DFT results

barium strontium oxide BaSr2O3 (space group Immm, no. 71), CB electrons; HSE06 with spin–orbit coupling; thermoelectric power at 900 K and a carrier density of 1e+18 cm⁻³: -654 μV/K; thermoelectric power at 900 K and a carrier density of 1e+19 cm⁻³: -456 μV/K; thermoelectric power at 900 K and a carrier density of 1e+20 cm⁻³: -263 μV/K; thermoelectric power at 900 K and a carrier density of 1e+21 cm⁻³: -97 μV/K
La5AgSe8 (space group I-4), electrons; r2SCAN with spin–orbit coupling; thermoelectric power at 900 K and a carrier density of 1e+18 cm⁻³: -646 μV/K; thermoelectric power at 900 K and a carrier density of 1e+19 cm⁻³: -449 μV/K; thermoelectric power at 900 K and a carrier density of 1e+20 cm⁻³: -261 μV/K; thermoelectric power at 900 K and a carrier density of 1e+21 cm⁻³: -123 μV/K
cesium neodymium telluride CsNdTe2 (space group R-3m, no. 166), hole carriers; DFT-HSE06; thermoelectric power at 900 K and a carrier density of 1e+18 cm⁻³: 651 μV/K; thermoelectric power at 900 K and a carrier density of 1e+19 cm⁻³: 453 μV/K; thermoelectric power at 900 K and a carrier density of 1e+20 cm⁻³: 259 μV/K; thermoelectric power at 900 K and a carrier density of 1e+21 cm⁻³: 101 μV/K
bismuth ruthenium selenide BiRuSe (space group P21/c, no. 14), hole carriers; r2SCAN with spin–orbit coupling (remark: The undoped crystal's own electrons and holes change the coefficient by 10 μV/K or more up to 10¹⁹ per cm³ at 600 K and up to 10²⁰ at 900 K, and the second set's often at heavier doping and lower temperature too. Those values, of which some even have their sign reversed, hang on the gap, and on giving electrons and holes the same relaxation time. r2SCAN usually makes a gap too narrow. HSE06 gives these bands a gap of 0.80 eV); thermoelectric power at 900 K and a carrier density of 1e+18 cm⁻³: -136 μV/K; thermoelectric power at 900 K and a carrier density of 1e+19 cm⁻³: -65 μV/K; thermoelectric power at 900 K and a carrier density of 1e+20 cm⁻³: 280 μV/K; thermoelectric power at 900 K and a carrier density of 1e+21 cm⁻³: 174 μV/K
vacancy-ordered double perovskite cesium tin(IV) iodide, hole carriers; r2SCAN with spin–orbit coupling (remark: The undoped crystal's own electrons and holes change the coefficient by 10 μV/K or more up to 10¹⁸ per cm³ at 300 K, up to 10¹⁹ at 600 K and up to 10²⁰ at 900 K, and the second set's often at heavier doping and lower temperature too. Those values, of which some even have their sign reversed, hang on the gap, and on giving electrons and holes the same relaxation time. r2SCAN usually makes a gap too narrow. HSE06 gives these bands a gap of 0.64 eV); thermoelectric power at 900 K and a carrier density of 1e+18 cm⁻³: -93 μV/K; thermoelectric power at 900 K and a carrier density of 1e+19 cm⁻³: -56 μV/K; thermoelectric power at 900 K and a carrier density of 1e+20 cm⁻³: 215 μV/K; thermoelectric power at 900 K and a carrier density of 1e+21 cm⁻³: 146 μV/K
Li3Ag2Ge3 (space group Pn-3m), holes; HSE06 with spin–orbit coupling; thermoelectric power at 900 K and a carrier density of 1e+18 cm⁻³: -17 μV/K; thermoelectric power at 900 K and a carrier density of 1e+19 cm⁻³: -17 μV/K; thermoelectric power at 900 K and a carrier density of 1e+20 cm⁻³: -15 μV/K; thermoelectric power at 900 K and a carrier density of 1e+21 cm⁻³: 8 μV/K
cesium lithium scandium chloride Cs2LiScCl6 (space group R-3m, no. 166), hole carriers; HSE06 with spin–orbit coupling; thermoelectric power at 900 K and a carrier density of 1e+18 cm⁻³: 856 μV/K; thermoelectric power at 900 K and a carrier density of 1e+19 cm⁻³: 657 μV/K; thermoelectric power at 900 K and a carrier density of 1e+20 cm⁻³: 460 μV/K; thermoelectric power at 900 K and a carrier density of 1e+21 cm⁻³: 267 μV/K
ordered GeSe0.5S0.5 (space group Pmc21, no. 26), CB electrons; r2SCAN with spin–orbit coupling; thermoelectric power at 900 K and a carrier density of 1e+18 cm⁻³: -695 μV/K; thermoelectric power at 900 K and a carrier density of 1e+19 cm⁻³: -504 μV/K; thermoelectric power at 900 K and a carrier density of 1e+20 cm⁻³: -309 μV/K; thermoelectric power at 900 K and a carrier density of 1e+21 cm⁻³: -132 μV/K
barium magnesium bismuth fluoride BaMgBiF (space group P4/nmm, no. 129), CB electrons; HSE06 with spin–orbit coupling; thermoelectric power at 900 K and a carrier density of 1e+18 cm⁻³: -506 μV/K; thermoelectric power at 900 K and a carrier density of 1e+19 cm⁻³: -354 μV/K; thermoelectric power at 900 K and a carrier density of 1e+20 cm⁻³: -187 μV/K; thermoelectric power at 900 K and a carrier density of 1e+21 cm⁻³: -96 μV/K
GaNbF6 (space group R-3), holes; r2SCAN with spin–orbit coupling; thermoelectric power at 900 K and a carrier density of 1e+18 cm⁻³: 790 μV/K; thermoelectric power at 900 K and a carrier density of 1e+19 cm⁻³: 591 μV/K; thermoelectric power at 900 K and a carrier density of 1e+20 cm⁻³: 393 μV/K; thermoelectric power at 900 K and a carrier density of 1e+21 cm⁻³: 195 μV/K
Rb2CuCl3 (space group Pnma), holes; r2SCAN with spin–orbit coupling (remark: The holes are so heavy that they may hop rather than move in bands, which the calculation assumes); thermoelectric power at 900 K and a carrier density of 1e+18 cm⁻³: 851 μV/K; thermoelectric power at 900 K and a carrier density of 1e+19 cm⁻³: 652 μV/K; thermoelectric power at 900 K and a carrier density of 1e+20 cm⁻³: 454 μV/K; thermoelectric power at 900 K and a carrier density of 1e+21 cm⁻³: 257 μV/K
half-Heusler RhZrSb, CB electrons; HSE06 with spin–orbit coupling; thermoelectric power at 900 K and a carrier density of 1e+18 cm⁻³: -778 μV/K; thermoelectric power at 900 K and a carrier density of 1e+19 cm⁻³: -582 μV/K; thermoelectric power at 900 K and a carrier density of 1e+20 cm⁻³: -385 μV/K; thermoelectric power at 900 K and a carrier density of 1e+21 cm⁻³: -194 μV/K
strontium calcium tin selenide Sr2CaSnSe4 (space group P2/m, no. 10), CB electrons; r2SCAN with spin–orbit coupling; thermoelectric power at 900 K and a carrier density of 1e+18 cm⁻³: -677 μV/K; thermoelectric power at 900 K and a carrier density of 1e+19 cm⁻³: -479 μV/K; thermoelectric power at 900 K and a carrier density of 1e+20 cm⁻³: -285 μV/K; thermoelectric power at 900 K and a carrier density of 1e+21 cm⁻³: -117 μV/K
Nb3B2 (space group P4/mbm), holes; r2SCAN with spin–orbit coupling (remark: The undoped crystal's own electrons and holes change the coefficient by 10 μV/K or more up to 10²¹ per cm³ at 300 K, up to 10²¹ at 600 K and up to 10²¹ at 900 K, and the second set's often at heavier doping and lower temperature too. Those values hang on the overlap, and on giving electrons and holes the same relaxation time. r2SCAN can close a real gap); thermoelectric power at 900 K and a carrier density of 1e+18 cm⁻³: 11 μV/K; thermoelectric power at 900 K and a carrier density of 1e+19 cm⁻³: 11 μV/K; thermoelectric power at 900 K and a carrier density of 1e+20 cm⁻³: 11 μV/K; thermoelectric power at 900 K and a carrier density of 1e+21 cm⁻³: 10 μV/K
NaLa(SO4)2 (space group P-1), electrons; HSE06 with spin–orbit coupling (remark: The electrons are so heavy that they may hop rather than move in bands, which the calculation assumes); thermoelectric power at 900 K and a carrier density of 1e+18 cm⁻³: -859 μV/K; thermoelectric power at 900 K and a carrier density of 1e+19 cm⁻³: -661 μV/K; thermoelectric power at 900 K and a carrier density of 1e+20 cm⁻³: -462 μV/K; thermoelectric power at 900 K and a carrier density of 1e+21 cm⁻³: -264 μV/K
chalcopyrite cadmium tin arsenide, hole carriers; HSE06 with spin–orbit coupling; thermoelectric power at 900 K and a carrier density of 1e+18 cm⁻³: -78 μV/K; thermoelectric power at 900 K and a carrier density of 1e+19 cm⁻³: 299 μV/K; thermoelectric power at 900 K and a carrier density of 1e+20 cm⁻³: 231 μV/K; thermoelectric power at 900 K and a carrier density of 1e+21 cm⁻³: 104 μV/K